Calculated properties

Li$_2$RbF$_3$ (Immm), (100)-oriented surface, 9.6 Å thin film; HSE06; electron affinity χ 0.76 eV
zirconium triselenide (ZrSe$_3$) (P2$_1$/m), nanosheet, thickness 1 layer; LDA; electron affinity χ 4.99 eV
Ge3SSeTe (Cm), (010) surface, 5.9 Å film; r2SCAN; electron affinity χ 4.19 eV
V$_2$ZrCaO$_8$ (I-4m2), (100)-oriented surface, 7.0 Å thin film; LDA+U; electron affinity χ 4.58 eV
TiHf$_3$S$_5$Se$_3$, neutral selenium vacancy (site 1 of 3) in a sheet, 36-site supercell; HSE06 (remark: doubtful); electron affinity χ 4.89 eV
Sr2ZnPAs (Cmc21), (100) surface, 4.2 Å film; PBEsol; electron affinity χ 2.50 eV
Li$_2$KAsBr$_6$ (R-3), (10-10)-oriented surface, 7.7 Å thin film; TASK; electron affinity χ 4.73 eV
Sr2ZnO2I2 (I4/mmm), sheet, 3 layers; r2SCAN+D4; electron affinity χ 3.36 eV
Pb3SnS4 (P21/m), (010) surface, 8.3 Å film; r2SCAN+rVV10; electron affinity χ 3.19 eV
In$_6$TeS$_3$Se$_2$ (Cm), nanosheet, layer count 2; r2SCAN+D3(BJ) (remark: doubtful); electron affinity χ 4.57 eV
LaK$_3$F$_6$ (C2/m), (010)-oriented surface, 13.3 Å thin film; N12; electron affinity χ 2.06 eV
PbCdEu (P6$_3$mc), (11-20)-oriented surface, 5.0 Å thin film; r2SCAN; electron affinity χ 3.49 eV
K$_2$HOCl (P2$_1$/m), (100)-oriented surface, 12.1 Å thin film; HISS; electron affinity χ 0.61 eV
SnGe3Se3Te (Cm), (010) surface, 10.1 Å film; rSCAN; electron affinity χ 4.09 eV
BiVO$_3$ (Pnma), (100)-oriented surface, 11.2 Å thin film; MS-B86bl; electron affinity χ 3.39 eV
InLiSi$_2$O$_6$ (C2/c), (001)-oriented surface, 7.6 Å thin film; vdW-DF; electron affinity χ 4.44 eV
BaCaO₂ (Pnma), (010) surface, 9.2 Å film; HSE06; electron affinity χ 0.81 eV
Cd2P3I (C2/c), (010) surface, 9.3 Å film; HSEsol; electron affinity χ 4.06 eV
CdV$_2$Cl$_6$ (C2/m), nanosheet, thickness 1 layer; rVV10 (remark: not the ground state); electron affinity χ 3.91 eV
tungsten(IV) telluride (WTe$_2$), substitutional sulfur on the tellurium site in a sheet, 1/24 substitution; revTPSS (remark: doubtful); electron affinity χ 3.83 eV
Al$_3$In$_2$Sb$_5$ (Imm2), (010)-oriented surface, 11.1 Å thin film; SCAN+rVV10; electron affinity χ 4.12 eV
EuLi$_2$GeS$_4$ (I-42m), (100)-oriented surface, 9.7 Å thin film; PBEsol; electron affinity χ 4.26 eV
VRb$_2$Cl$_3$F (Immm), (100)-oriented surface, 8.4 Å thin film; PBEsol (remark: not the ground state); electron affinity χ 2.17 eV
Al$_2$Si$_2$O$_7$ (P2$_1$/c), (010)-oriented surface, 4.7 Å thin film; PBEsol; electron affinity χ 3.57 eV
Sn$_2$Pb$_3$Se$_4$Te (R3m), (11-20)-oriented surface, 8.6 Å thin film; LDA; electron affinity χ 3.97 eV
Y$_2$AsSb, (11-20) slab, ca. 8 Å thick, in the ordered crystal's own setting; mBEEF; electron affinity χ 3.87 eV
SrZnBiH (P3m1), (11-20) surface, 11.2 Å film; PBEsol; electron affinity χ 3.19 eV
anhydrous magnesium sulfate (MgSO$_4$) (I4$_1$/amd), (110)-oriented surface, 4.7 Å thin film; r2SCAN; electron affinity χ 2.51 eV
GaInAs$_2$ (Pmc2$_1$), (010)-oriented surface, 21.6 Å thin film; PBEsol; electron affinity χ 4.42 eV
AlIn$_2$As$_3$ (Cmc2$_1$), (110)-oriented surface, 12.4 Å thin film; optB88-vdW; electron affinity χ 4.27 eV
SnCsSbBr$_6$ (P312), (11-20)-oriented surface, 3.7 Å thin film; HSE06; electron affinity χ 3.47 eV
RbLaSe2 (R-3m), (11-20) surface, 4.4 Å film; optB88-vdW; electron affinity χ 2.02 eV